CsErS2 in R-3m, -2.4% biaxial strain in the (0001) plane
functional: GGA-PBEsol
remark: without LO-TO splitting
top optical phonon: 270 cm-1

TaW2N3 in P4/mmm, #123
functional: GGA-PBEsol
remark: without LO-TO splitting
top optical phonon: 655 cm-1

Hf3TaC4 in Cmmm, #65
functional: GGA-PBEsol
remark: without LO-TO splitting
top optical phonon: 721 cm-1

AgAlSiSe4 in I-4, #82
functional: PET-MAD-S 1.6+D3(BJ) (machine-learned potential)
remark: without LO-TO splitting
top optical phonon: 422 cm-1

SrPb2SnO in P4/mmm, #123, on the lattice of Ba2SrSnO
functional: DFT-LDA
remark: without LO-TO splitting
top optical phonon: 239 cm-1

CsRbLi4BiSb in Pmm2, at 8 GPa
functional: HSE
remark: without LO-TO splitting
top optical phonon: 474 cm-1

Ta2PtGa3 in R-3m, #166
functional: r²SCAN
remark: without LO-TO splitting
top optical phonon: 346 cm-1

Cd4Co in I4/m, +2.25% biaxial strain in the (001) plane
functional: HSE
remark: without LO-TO splitting
top optical phonon: 196 cm-1

CuGeSbTe in R3m, #160, +2.4% shear strain between [0001] and [11-20]
functional: GGA-PBEsol
remark: without LO-TO splitting
top optical phonon: 232 cm-1

Pt2Mo-type VNi2, -1.6% biaxial strain in the (010) plane
functional: MEAM (force field)
remark: doubtful: it relaxed to a cell whose proportions differ from the given one's by over 8%; without LO-TO splitting
top optical phonon: 441 cm-1

Sr2Li2SSeF2 in P4mm
functional: SevenNet-l3i5 (machine-learned potential)
remark: without LO-TO splitting
top optical phonon: 423 cm-1

Al2CO in P-4m2, #115
functional: GGA-PBEsol
remark: without LO-TO splitting
top optical phonon: 797 cm-1